Crystal  Space group  Case  Functional  Remark  Result
LiNbO3-type GeO3Zn  -  Rh(Ge), 12.5% Rh doping  r²SCAN  -  lattice parameter along the a axis 5.034 Å; lattice constant c 13.12 Å; average distance from the impurity site to the 6 nearest atoms 1.993 Å; volume change per atom 1.257 %
Mg2Cd3HgTe6  P-4m2  neutral Cd-on-Te antisite (site 2 of 3), 24-atom cell, from the pure elements  GGA-PBEsol  -  defect formation energy 3.4 eV
S4Sb6Se2Te3  Cm  free-standing 2D crystal, 1L  GW (G₀W₀@r2SCAN)  -  calculated band gap E_g 1.2 eV
CoS4Zr2  Cm  (010) surface, film thickness 5.4 Å  HSE12s  -  largest local magnetic moment (spin contribution) 2.084 μ_B
Cu3ZnTe4  P-43m  neutral Cu-on-Te antisite, 32-atom cell, from the pure elements  MACE-MPA-0 (machine-learned potential)  -  defect formation energy 1.7 eV
YbRh2  Fd-3m  Ir substituting for Rh, 1 in 16  DFT-LDA  4f moments left out  N(E) within ~0.4 eV of E_F 1.069 states/eV per atom; largest local magnetic moment (spin contribution) 0.000 μ_B
HfTi3C2N2  R-3m  neutral Ti vacancy (next to 3 C and 3 N), 32-atom cell  HSE  -  N(E) within ~0.4 eV of E_F 0.196 states/eV per atom
Hg3MgTe6Zn2  P3m1  neutral Te(Hg) (site 3 of 3), supercell size: 36 atoms, reference: pure elements  HSE  doubtful: it includes the strain energy of another functional's geometry  defect formation energy 2.1 eV